Simulation summary

compound & symmetry & system & theory & remark & result \\
\hline
η2-AlCu & C2/m & r2SCAN-relaxed structure, b < c < a & LAK + Boltzmann transport with a constant mean free path & the same calculation in r2SCAN missed its lab check & ordinary weak-field Hall coefficient at 295 K (negative if electron-like) (averaged over directions) 1.44 ×10⁻¹⁰ m³/C \\
amorphous In-Ga-Zn oxide (In:Ga:Zn = 2:1:2) & - & O atom (bonded to 1 In, 1 Ga and 2 Zn; to 1 In and 2 Zn without the defect; 2.63 Å from the defect) at interstitial H (charge -1; as H on metal; nearest metals In at 1.9 Å, In at 2.0 Å, Zn at 3.1 Å, Zn at 3.3 Å and Zn at 3.5 Å) & r2SCAN & such values missed their lab check; a learned potential made the glass; usually not the lowest form at this charge; includes a lasting rearrangement of the glass; the sign means little, as η is near 1 & quadrupole coupling C_Q of ¹⁷O 1.28 MHz; field-gradient asymmetry η 1 \\